Simulation summary

triclinic Al12Fe7 [No. 2], (0 0 1) slab, Al-terminated, with Al and Fe beneath; DFT (r2SCAN); E_vac − E_F: 4.5 eV
half-Heusler SnPtZr, (1 0 0) slab, ZrSn-terminated, with Pt beneath; DFT (r2SCAN); E_vac − E_F: 3.6 eV
Sr3Mn2WO9 [P-3m1], (01-11) surface, ending in Sr3O3 over Mn2WO6; DFT (r2SCAN); E_vac − E_F: 1.8 eV
Ca2NiAl3 [P63/mmc], (10-11) surface, ending in Al over Ni; DFT (r2SCAN); E_vac − E_F: 3.6 eV